monolayer HfOCl2 in the NbOI2 structure, structural relaxation initialized in a polar state
functional: DFT-PBEsol
remark: the same calculation in r2SCAN+rVV10 missed its lab check; it has no polar well
polar displacement of the metal sublattice along the M–O chain axis: 0.000 Å

1L-NbOI2 (NbOI2-type), +4% uniaxial strain along the halogen-bridged axis, other axis clamped, relaxed from a polar start
functional: DFT (LDA)
remark: the same calculation in r2SCAN+rVV10 missed its lab check; it has no polar well
polar displacement of the metal sublattice along the M–O chain axis: 0.000 Å